Simulation summary

Compound	System	Theory	Largest atomic spin magnetic moment [Bohr magnetons]
ordered Hf0.75Ti0.25S1.25Se0.75	neutral vacancy on the selenium sublattice (site 1 of 3) in a sheet, periodic cell with 36 atoms	HISS	0.810